crystal; space group; case; theory; remark; specific surface energy [J/m²]
Ta3NbC2N2(11-20); P-6m2; 6.0 Å film; DFT (r2SCAN); -; 2.93
MgMnAu2(110); P4/mmm; 4.5 Å film; hybrid DFT (HSE06); doubtful: it includes the strain energy of another functional's geometry; 0.91
PbSnSSe(010); Cm; 6.3 Å film; hybrid DFT (HSE06); -; 0.39
CsNaCd2Sb2(11-20); P-3m1; 12.1 Å film; r²SCAN+D3(BJ)-ATM; -; 0.40
Co4Pt5Ni(110); P4/mmm; 7.5 Å film; DFT (PBEsol); -; 2.55
ScIrGa2(110); Cmcm; 3.8 Å film; DFT (r2SCAN); -; 1.66
Ga2PAs(0001); R-3m; 13.0 Å film; MS-B86bl; doubtful: it includes the strain energy of another functional's geometry; 1.38
Ga2AsSb(100); Pmn21; 10.4 Å film; hybrid DFT (HSE06); -; 0.55
LaSnSe(100); P4/nmm; 12.5 Å film; DFT-LDA; doubtful: it includes the strain energy of another functional's geometry; 0.99
BaIn3Bi2(110); C2/m; 5.3 Å film; hybrid DFT (HSE06); doubtful: it includes the strain energy of another functional's geometry; 0.34
SrScP(100); P4/nmm; 22.9 Å film; HSE03; doubtful: it includes the strain energy of another functional's geometry; 0.78
Ca2AuBi; Fm-3m; (110) surface, 5.3 Å film; DFT (r2SCAN); -; 0.56
TiCo2Al2(110); I4mm; 11.9 Å film; DFT (PBEsol); -; 2.14
Ta5Ru6Pt(001); Immm; 12.7 Å film; HSE12s; doubtful: it includes the strain energy of another functional's geometry; 3.11
Co2Pt(110); I4/mmm; 5.6 Å film; DFT (PBEsol); -; 2.64
MnGaB(110); Cmmm; 11.1 Å film; DFT (PBEsol); -; 2.30
Nb8Ge(100); Fmmm; 9.2 Å film; PET-OMat-S (machine-learned potential); -; 1.91
Sc2PtSn(010); P21/m; 4.4 Å film; DFT (r2SCAN); -; 1.31
BaSrW2O8; I-4m2; (100) surface, 7.8 Å film; SevenNet-l3i5 (machine-learned potential); -; 0.26
CuSn2(100); Pnma; 8.0 Å film; HSEsol; doubtful: it includes the strain energy of another functional's geometry; 0.72
YSc2Te4(001); C2/m; 6.4 Å film; SevenNet-l3i5 (machine-learned potential); -; 0.84
LiSbS(100); P21/m; 8.8 Å film; hybrid DFT (HSE06); doubtful: it includes the strain energy of another functional's geometry; 0.21
Sn4S5(001); I4/m; 8.3 Å film; DFT-LDA; doubtful: it includes the strain energy of another functional's geometry; 0.37
Ag2Cu7(101); I4/mmm; 10.9 Å film; hybrid DFT (HSE06); doubtful: it includes the strain energy of another functional's geometry; 1.21
CdZnS2; Pmc21; (010) surface, 20.6 Å film; r²SCAN+D3(BJ); -; 0.61
RbTiSe2(001); C2/c; 11.0 Å film; HSE03; doubtful: it includes the strain energy of another functional's geometry; 0.57
HfZr4C4N(110); I4/mmm; 9.3 Å film; MACE-MPA-0 (machine-learned potential); -; 1.94
HgZn4Se2Te3(11-20); R3m; 8.5 Å film; MACE-MPA-0 (machine-learned potential); -; 0.13
MoSn2O6(001); P42/mnm; 9.7 Å film; DFT (PBEsol); -; 0.25
Ti2Mo3(100); C2/m; 19.0 Å film; WC; doubtful: it includes the strain energy of another functional's geometry; 2.47
YSc2Al(110); P4mm; 4.7 Å film; HSEsol; doubtful: it includes the strain energy of another functional's geometry; 1.15
Ta3In; P4/mmm; (110) surface, 4.8 Å film; PET-OMat-S (machine-learned potential); -; 1.69